DFT results

DFT-r2SCAN predicts that MoRu2Si(110) surface (space group #123) (8.1 Å slab) has a work function Φ of 4.6 eV.
DFT-PBEsol gives CuGeSr(11-20) surface (space group #187) (8.3 Å slab) a work function Φ of 3.4 eV.
DFT-PBEsol gives Ag4Cu5(001) surface (space group #2) (11.6 Å slab) a work function Φ of 4.3 eV.
DFT-r2SCAN predicts that Al2MoTi3(10-10) surface (space group #164) (7.7 Å slab) has a work function Φ of 4.0 eV.
DFT-HSE06 predicts that In2IrO6(001) surface (space group #58) (13.1 Å slab) has a work function Φ of 5.2 eV.
DFT-r2SCAN gives Au5LaY4(110) surface (space group #123) (7.5 Å slab) a work function Φ of 3.2 eV.
rVV10 gives a sheet of TcCl3 (space group C2/m) (1 layer) a work function Φ of 5.5 eV.
DFT-r2SCAN gives a (10-10) film of chromium monogermanide (thickness ~12 Å, Pb replacing the outermost Ge atoms) (remark: doubtful) a work function Φ of 4.0 eV.
DFT-PBEsol gives a neutral vacant selenium site (next to 2 Hf and 1 Ti) in a sheet of HfSe6TiV (27-site supercell) (remark: doubtful) a work function Φ of 5.1 eV.
r2SCAN+rVV10 predicts that GaMn2Zn(110) surface (space group #225) (6.2 Å slab) has a work function Φ of 4.6 eV.
vdW-DF predicts that the (001) surface of AuAgSn2 (space group P21/m) (7.0 Å film) has a work function Φ of 3.9 eV.
mTASK gives Ag3BaSn(100) surface (space group #107) (7.4 Å slab) a work function Φ of 3.0 eV.